Computed values

Calculations on AlGaN2 in P3m1 (4 + 4 superlattice) with HSE06@PBE yield a calculated electronic band gap of 3.54 eV. With r²SCAN, we obtain for Cs2CdPbBr6 in P4/mmm (1 + 1 superlattice) a hole effective mass (harmonic mean over directions) of 0.231 m_0. With GGA-PBEsol, we obtain for LiScSeS in P3m1 (4 + 4 superlattice) (remark: doubtful: differences from other cells or methods may come from unequal k-meshes, smearings or other settings) an electron effective mass m* of 1.22 m_0. With vdW-DF, we obtain for W2Ta2S3Te3Se2 in P3m1 a density of states N(E) averaged over approximately EF ± 0.4 eV of 0.468 states/eV per atom. With r²SCAN, we obtain for antiperovskite Y3AlC a volumetric mass density of 4.348 g/cm³, an avg. NN distance rNN of 2.646 Å, a cell length a of 4.888 Å and an average nearest-neighbor distance around Al (CN = 12) of 3.456 Å. As measured, it has a = 4.878 Å (cubic antiperovskite). Calculations on TaWMo2As2P2 in Pmm2 (2 + 2 superlattice) with r²SCAN yield a density of states N(E) averaged over approximately EF ± 0.4 eV of 0.433 states/eV per atom. With PET-OMat-S (machine-learned potential), we obtain for CoPdPtNi2 in Pc (2 + 2 superlattice) a cell volume per atom of 12.9 Å³/atom. Calculations on MnFePtNi in P4mm with SevenNet-l3i5 (machine-learned potential) yield an E_form of -0.10 eV atom⁻¹. With HSE, we obtain for a sheet of In2TeSe (two layers, parallel, Se over a hollow) (remark: doubtful) an electron affinity (EA) of 3.97 eV. With GGA-PBE, we obtain for HfTiZr2N4 in Cm (1 + 1 superlattice) a density of states N(E) averaged over approximately EF ± 0.4 eV of 0.380 states/eV per atom. With GGA-PBEsol, we obtain for HfTiH4 in P4/nmm (2 + 2 superlattice) a volumetric mass density of 8.254 g/cm³, an avg. NN distance rNN of 1.951 Å, a cell length a of 3.301 Å, a unit-cell parameter c of 8.507 Å, an average nearest-neighbor distance around Ti (CN = 8) of 1.924 Å and an average nearest-neighbor distance around Hf (CN = 8) of 2.005 Å. With GW (G₀W₀@PBE), we obtain for Sn2Ge2TeSSe2 in Pm (1 + 1 superlattice) a calculated electronic band gap of 0.77 eV. With r²SCAN, we obtain for Y2Au2SnGe in P3m1 (2 + 2 superlattice) a cell volume per atom of 22.2 Å³/atom. Calculations on W6ReMo in P2/m (1 + 1 superlattice) with r²SCAN yield a density of states N(E) averaged over approximately EF ± 0.4 eV of 0.564 states/eV per atom. With DFT-LDA, we obtain for FePdNi2 in P4/mmm a magnetic moment per atom of 1.14 μB per atom. Calculations on Ir2Au3 in Immm with MACE-MPA-0 (machine-learned potential) yield an E_form of 0.44 eV atom⁻¹. With MS2, we obtain for PbMgSe2 in P6_3mc a cell volume per atom of 31.8 Å³/atom. Calculations on WVO4 in Pnc2 with SCAN yield a density of states N(E) averaged over approximately EF ± 0.4 eV of 0.365 states/eV per atom, a spin polarisation of the electronic states near the Fermi level of 69.44 % and a largest local spin magnetic moment μ_spin of 2.087 μB. Calculations on IrNiPtCu3 in P3m1 (2 + 2 superlattice) with r²SCAN yield a density of states N(E) averaged over approximately EF ± 0.4 eV of 0.747 states/eV per atom, a spin polarisation of the electronic states near the Fermi level of -27.11 % and a largest local spin magnetic moment μ_spin of 0.793 μB. With GGA-PBEsol, we obtain for NiVPt in P4/mmm (2 + 2 superlattice) a volumetric mass density of 11.62 g/cm³, an avg. NN distance rNN of 2.384 Å, a cell length a of 3.979 Å, a unit-cell parameter c of 11.00 Å, an average nearest-neighbor distance around Pt (CN = 4) of 2.488 Å and an average nearest-neighbor distance around V (CN = 4) of 2.355 Å. With PBE+D3(BJ), we obtain for a 2D slab of BiSbSeTe2 (two layers, turned 180°, Te over Sb) a calculated electronic band gap of 0.47 eV. With DFT-LDA, we obtain for a 2D slab of GeSb2Se4 (two layers, turned 180°, Se over a deeper Se) (remark: doubtful) a vacuum work function of 5.82 eV. With GGA-PBE, we obtain for CoCuAs4 in P-1 a cell volume per atom of 17.7 Å³/atom. Calculations on SnSiO4 in F-43m with rigid-ion Morse (force field) yield a cell volume per atom of 22.5 Å³/atom.